Computed values

With r²SCAN+SOC, we obtain for Ir4CuAl2Ga (Fmm2) (remark: doubtful: it includes the strain energy of another functional's geometry) an energy of mixing from Ir4CuGa3 and Ir4CuAl3 in the I4/mmm structure of 6.006 meV/atom.